Simulation summary

crystal  symmetry  system  functional  work function [eV]  experimental value
TaBeZn  Imma  (013) surface  DFT-r2SCAN  4.27  -
tetragonal Mg-Hg-Sn compound Mg4Hg3Sn  No. 123  (110) slab  DFT-r2SCAN  4.01  -
trigonal vanadium carbide V2C  No. 164  (01-12) slab  r2SCAN+rVV10  4.07  -
CaCu5-type ThFe5  -  (21-31) slab  DFT-r2SCAN  3.70  -
rhombohedral Y-Ir compound YIr3  No. 166  (01-18) slab  DFT-r2SCAN  4.46  -
orthorhombic Cr-Fe compound CrFe4  No. 69  (101) slab  DFT-r2SCAN  3.94  -
monoclinic scandium platinum silicide Sc3Pt7Si4  No. 12  (001) slab  DFT-r2SCAN  3.72  -
tetragonal Fe2B  -  (101) slab  DFT-r2SCAN  4.13  Fe2B (I4/mcm): work function 3.3 eV
rhombohedral La-Ir compound La3Ir2  No. 148  (0001) slab  DFT-r2SCAN  2.60  -
Hf3Ge  P42/n  (110) surface  r2SCAN+rVV10  3.58  -
orthorhombic nickel beryllium phosphide NiBeP  No. 62  (011) slab, non-spin-polarized  DFT-r2SCAN  4.83  -
tetragonal cobalt boride Co2B  No. 140  (332) slab  DFT-r2SCAN  4.90  -
cubic Ho-Rh compound HoRh2  No. 227  (210) slab  DFT-r2SCAN  3.79  -
monoclinic hafnium telluride Hf5Te  No. 12  (001) slab  DFT-r2SCAN  3.61  -
tetragonal tantalum vanadium silicide Ta4VSi3  No. 140  (112) slab  DFT-r2SCAN  3.97  -
trigonal Hf-Ru-Ga compound HfRu3Ga2  No. 164  (0001) slab  DFT-r2SCAN  4.83  -
orthorhombic scandium mercury sulfide Sc4HgS2  No. 63  (023) slab  r2SCAN+rVV10  3.29  -
Y2Ge  P-62m  (10-10) surface  DFT-PBEsol  3.07  -
orthorhombic YOs2SiC  No. 63  (110) slab  r2SCAN+rVV10  3.38  -
YNiIn2  Cmcm  (010) surface, no spin  DFT-r2SCAN  3.22  -
ThCr2Si2-type SrPd2Sb2  No. 139  (105) slab  DFT-r2SCAN  3.49  -
hexagonal lutetium ruthenium boride LuRu3B2  No. 191  (20-21) slab  DFT-r2SCAN  4.18  -
hexagonal Ti5Si3C  No. 193  (10-10) slab  DFT-PBEsol  4.59  -
tetragonal Fe-Co compound Fe4Co  No. 87  (310) slab  DFT-r2SCAN  4.92  -